In4GaB3Al2Sb10 (C2, No. 5) by PET-OMat-S (machine-learned potential) -> compression modulus 51 GPa
ScIrAs (P-62m, No. 189), sulfur on the arsenic site (next to 6 Ir and 3 Sc), 16.7% S substitution by r2SCAN+rVV10 -> density of states within about 0.4 eV of the Fermi energy 0.382 states/eV per atom